First-principles data

PBEsol on r2SCAN geometries gives the model's only Hf atom bonded to five O and three Ru in the amorphous HfO2 in a stack of amorphous HfO2 between Ru(0001) electrodes (remark: atoms' shifts narrowly missed their lab check; one small model of the interface; the stack has a lower, rebuilt form; the shift's zero is unsure by a few tenths of an eV; the frozen core made Hf's shifts 21% too large in test molecules) an initial-state Hf 4f binding-energy shift (relative to the mean line 3 to 5.5 Å from the metal in the amorphous HfO2) of 0.19 eV. LAK predicts that Ti2CdC in P63/mmc (r2SCAN structure) has a mean Fermi velocity of 5.25 ×10⁵ m/s. optB88-vdW//rev-vdW-DF2 gives a layer of adsorbed SiCl on silicon-terminated TaSi2 (10-12) (1.53 nm² cell) (remark: not checked against measurements; the surface itself rearranges) a mean formation energy per adsorbate (5.2 per nm², against SiH4(g), HCl(g) and H2(g)) of -1.43 eV, a mean formation energy per adsorbate (6.5 per nm², against SiH4(g), HCl(g) and H2(g)) of -1.34 eV, a mean formation energy per adsorbate (10.5 per nm², against SiH4(g), HCl(g) and H2(g)) of -0.97 eV and a mean formation energy per adsorbate (11.1 per nm², against SiH4(g), HCl(g) and H2(g)) of -0.89 eV. DFT (PBEsol) predicts that high-Σ asymmetric grain boundary in fcc Ir (Σ75, 52.2°, planes (3 -4 0)/(2 -11 10)) with interstitial O (site ranked 3 of 132 from the most stable by a learned potential, 0.9 solute atoms per nm²) (remark: not checked against measurements) has a segregation energy from its most stable site in bulk Ir (negative if bound) of -1.82 eV.